TiAu2 (space group I4/mmm), Zr substituting for Au, 1 in 18 / r2SCAN+rVV10 (remark: doubtful: it includes the strain energy of another functional's geometry) / energy of substitution 1.08 eV
Ba2GeSe4 (space group P2_1/m, no. 11), substitutional Te impurity at the Se site (Te(Se)) (site 2 of 3), substituted fraction x = 1/16 / optB88-vdW (remark: doubtful: it includes the strain energy of another functional's geometry) / energy of substitution 0.60 eV